At the r2SCAN level, RbNaOs₂O₈ (rubidium sodium osmium oxide) (space group C2/m) shows an average volume per atom of 19.8 Å³/atom.

According to r2SCAN, the Co-Rh-Ga compound CoRh₂Ga₃ (space group P4/mmm) has an average volume per atom of 13.0 Å³/atom.

According to r2SCAN, V2Mn3Ge2 (space group R3m) has an average volume per atom of 14.8 Å³/atom.

According to r2SCAN, Hf₃TiSi₄ (hafnium titanium silicide) (space group Pm) has an average volume per atom of 16.4 Å³/atom.